Task: estimate the r2SCAN+rVV10 result for a free-standing (-111) film of 3 cation layers cut from monoclinic (P21/c) Hf0.5Zr0.5O2 (Hf and Zr in alternate planes, in-plane lattice relaxed, with areas as cut, bare) (remark: not checked against measurements).
Answer: mean Bader charge of the cations in cation layer 1, counted inward from the surface and averaged over the two faces 2.63 e and mean Bader charge of the cations in cation layer 2, counted inward from the surface and averaged over the two faces 2.66 e

Task: estimate the r2SCAN+rVV10 result for a free-standing (112) film of 8 cation layers cut from tetragonal (P42/nmc) HfO2 (indexed on a 3.6 × 3.6 × 5.2 Å cell, with 1 H2O taken up on each face per 36 Å² cell) (remark: not checked against measurements; it may have no barrier to the lower form; sensitive to the arrangement of H; only metastable).
Answer: average net cation charge from Bader analysis in cation layer 1, counted from the termination with the higher vacuum level 2.63 e, average net cation charge from Bader analysis in cation layer 2, counted from the termination with the higher vacuum level 2.64 e, average net cation charge from Bader analysis in cation layer 3, counted from the termination with the higher vacuum level 2.68 e, average net cation charge from Bader analysis in cation layer 4, counted from the termination with the higher vacuum level 2.66 e, average net cation charge from Bader analysis in cation layer 5, counted from the termination with the higher vacuum level 2.67 e and average net cation charge from Bader analysis in cation layer 6, counted from the termination with the higher vacuum level 2.68 e

Q: What does r2SCAN+rVV10 give for a substrate-free ZrO<sub>2</sub> film with a thickness of 8 cation layers, cut parallel to the (011) plane of the polar Pca21 crystal (polarization along c, fluorine substituted for oxygen 2:1 on both surfaces, 2 O replaced per surface per 38 Å² cell) (remark: not checked against measurements; it may have no barrier to the lower form; only metastable)?
A: The average cation Bader charge in cation layer 1 (counted from the positive polar surface) is 2.71 e, the average cation Bader charge in cation layer 2 (counted from the positive polar surface) is 2.70 e, the average cation Bader charge in cation layer 3 (counted from the positive polar surface) is 2.68 e, the average cation Bader charge in cation layer 4 (counted from the positive polar surface) is 2.68 e, the average cation Bader charge in cation layer 5 (counted from the positive polar surface) is 2.68 e and the average cation Bader charge in cation layer 6 (counted from the positive polar surface) is 2.68 e.